According to DFT-HSE06, an O vacancy near the SiO2/Si0.75Ge0.25(001) interface, Si0.75Ge0.25 coherently strained to Si (2.0 Å into the amorphous SiO2 from interface 1, total charge 0, reaction: Si-Si + HF → Si-F + H-Si) (remark: one path at one site in one model; may include a change elsewhere in the stack; not checked against measurements) has an energy of the initial state relative to the neutral site alone and HF in the gas of -0.01 eV, an energy of the transition state relative to the neutral site alone and HF in the gas of 1.14 eV and an energy of the final state relative to the neutral site alone and HF in the gas of -1.46 eV.
According to DFT-HSE06, a normal Si–N bond at the polar-face nitrided SiO2/4H-SiC interfaces (1.6 Å into the amorphous SiO2 from interface 1, the Si face, (0001), of 4H-SiC against nitrided SiO2, total charge 0, reaction: Si-N + HF → Si-F + H-N) (remark: one path at one site in one model; may include a change elsewhere in the stack; not checked against measurements) has an energy of the initial state relative to the neutral site alone and HF in the gas of -0.19 eV, an energy of the transition state relative to the neutral site alone and HF in the gas of 1.07 eV and an energy of the final state relative to the neutral site alone and HF in the gas of -0.25 eV.
According to DFT-HSE06, a non-defective Hf-O bond near the HfO2-on-Si(001) interface (1.7 Å into the amorphous HfO2 from interface 1, the upper (001) face of Si against HfO2, total charge 0, reaction: among the atoms of Hf-O + HF, a step that breaks Si-O, O-Hf, O-H and Hf-F and forms Si-F, O-H and O-Hf) (remark: one path at one site in one model; not checked against measurements) has an energy of the initial state relative to the neutral site alone and HF in the gas of -0.62 eV and an energy of the final state relative to the neutral site alone and HF in the gas of 0.83 eV.
According to r2SCAN+rVV10, a regular Ga-O bond near the interface of SiO2 on the polar faces of GaN (0.0 Å into the GaN from interface 1, the Ga face, (0001), of GaN against SiO2, total charge 0, reaction: among the atoms of Ga-O + HF, a step that breaks Ga-O, Ga-F and O-H and forms Ga-F, Ga-O and O-H) (remark: one path at one site in one model; may include a change elsewhere in the stack; not checked against measurements) has an energy of the initial state relative to the neutral site alone and HF in the gas of -1.27 eV and an energy of the final state relative to the neutral site alone and HF in the gas of -1.93 eV.
According to HISS, vacant O site near the boundary between non-crystalline Al2O3 and non-crystalline SiO2 (0.9 Å into the amorphous SiO2 from interface 1, total charge 0, reaction: Si-Si + HF → Si-F + H-Si) (remark: one path at one site in one model; not checked against measurements) has an energy of the initial state relative to the neutral site alone and HF in the gas of -0.20 eV, an energy of the transition state relative to the neutral site alone and HF in the gas of 1.84 eV and an energy of the final state relative to the neutral site alone and HF in the gas of -0.20 eV.
At the HISS level, a regular Si-Ge bond near the interface of SiO2 on Ge(001) (0.2 Å into the amorphous SiO2 from interface 2, total charge 0, reaction: Si-Ge + HF → Si-F + H-Ge) (remark: one path at one site in one model; an end point may not be fully relaxed; the path dips below its start; not checked against measurements) shows an energy of the initial state relative to the neutral site alone and HF in the gas of -0.11 eV.